compound  symmetry  case  theory  remark  result
hydroxylated α-cristobalite SiO2(101) (single silanols, 4.9 OH/nm²)  -  band of the C-C stretch of CH bonded to two C and Hf (mixed with the bend of CH bonded to two C and Hf; the 2nd highest in wavenumber of 3 such; 6 modes per cell) at the reacting site after the step O-H* + Hf(MeCp)2Me(OMe) → O-Hf(MeCp)2Me* + MeOH, cell area 1.6 nm²  r2SCAN+rVV10  such values missed their lab check in r2SCAN+rVV10; the product may have lower forms  lowest harmonic frequency in the band 1374 1/cm; harmonic frequency ω of the band's highest-frequency mode 1451 1/cm
porous organosilicate glass (SiCOH) with two methyl groups to three Si (modelled as Si27C18O45H54)  -  reaction Si-O + H2S → Si-SH + H-O of one molecule with one Si-O bond, at one 1.61 Å bond picked for a low transition state, with the attacked Si bonded to 4 O, and the leaving O to 2 Si at an angle of 146° to the bond  rev-vdW-DF2 on r2SCAN+rVV10 geometries  barely checked against measurements; the glass is a bond-switching model; probably about 0.2 eV too low, to judge by coupled cluster on molecules  ΔE‡ (relative to the separated gas molecule and glass) 1.34 eV; activation energy relative to the molecule's lowest-energy state next to the bond 1.71 eV
wurtzite BeO  P63mc  interstitial Fe  DD-RSH-CAM  a lower state may be missing; a further charge may be stable; the guest may have taken a host atom's site; this method missed its lab check  most positive thermodynamically stable charge state 3 e
bond cleavage in SiH3CH3* yielding SiH2CH3* and H* on the Co/Si-terminated (100) facet of CoSi decorated with Si adatoms at 13.7 nm⁻²  -  surface cell area 1.17 nm²  optB88-vdW//rev-vdW-DF2  the same calculation in rev-vdW-DF2 missed its lab check on clean surfaces' barriers; it binds differently on the clean surface  ETS(covered) − ETS(clean), both relative to the gas phase 1.18 eV